DFT results

Ti<sub>4</sub>Ag<sub>4</sub>Cu<sub>4</sub>Al<sub>3</sub>Ga (No. 215); TM (remark: doubtful: it includes the strain energy of another functional's geometry); energy of mixing ΔE<sub>mix</sub> (reference states: TiAgCuAl and TiAgCuGa, both in space group F-43m): 0.061 meV atom⁻¹